First-principles data

Cd2PbSeTe2 [P3m1, trigonal], at 0.5 GPa; SCAN+rVV10; mh* (harmonic average over directions) 0.322 m_e
Cu8Hg [I4/mmm, tetragonal]; SevenNet-l3i5 (machine-learned potential); G_Hill 28.26 GPa; Hill Young's modulus EH 78.97 GPa; single-crystal elastic constant C11 166.8 GPa; single-crystal elastic constant C12 96.66 GPa; single-crystal elastic constant C13 118.9 GPa; single-crystal elastic constant C33 149.7 GPa
InAgSb [I4mm, tetragonal]; r²SCAN; formation energy 0.15 eV atom⁻¹
Ir5Ni [Cmmm, orthorhombic], biaxially strained by +2% in the (001) plane; r²SCAN; maximum distance from Ir to its first-shell neighbors 2.823 Å; strain component in the direction normal to (001) -1.952 %
AlMnNb [P63/mmc, hexagonal], non-spin-polarized; MS0 (remark: doubtful: it includes the strain energy of another functional's geometry); energy difference ΔE with respect to the ferromagnetically initialised state 816.5 meV per Mn atom
NbLa3O7 [Pnma, orthorhombic]; LDA; calculated lowest direct band-gap energy E_dir 3.019 eV
Ir2W [C2/m, monoclinic]; PBEsol; Debye temperature from elastic constants 401.2 K
YAgO3 [R-3c], on the lattice of YCuO3; PBEsol; optical reflectivity at a wavelength of 589 nm 54.88 %; optical constant n at 589 nm 0.682; extinction coefficient k at 589 nm 1.794; optical constant n at 193 nm 2.421; extinction coefficient k at 193 nm 0.829
TaNb11 [Cmmm, orthorhombic]; GFN1-xTB (tight binding); atomic volume 18.8 Å^3/atom
NiCdRbCsF6 [F-43m, cubic], non-spin-polarized; r²SCAN; energy with respect to the ferromagnetically initialized state 1968 meV per Ni atom
RhTa [Pmma, orthorhombic]; HSEsol; atomic volume 15.2 Å^3/atom
InTlF6 [P3]; r²SCAN (remark: doubtful: it relaxed to a cell whose proportions differ from the given one's by over 8%); effective mass of electrons 0.60 m_e
Ga6YAs7 [R3m, rhombohedral]; r²SCAN; calculated lowest direct band-gap energy E_dir 0.750 eV
BiRhBaO6 [P-31m, trigonal]; BEEF-vdW (remark: doubtful: it includes the strain energy of another functional's geometry); energy per atom referenced to the P312 atomic arrangement 3.972 meV/atom
C6H6In2F2Se4 [P-1], at 1 GPa; CAM-B3LYP+SOC; calculated lowest direct band-gap energy E_dir 6.662 eV
Zn5Hg2S7 [I-4m2, tetragonal], biaxially strained by -2% in the (001) plane; r²SCAN; calculated lowest direct band-gap energy E_dir 1.088 eV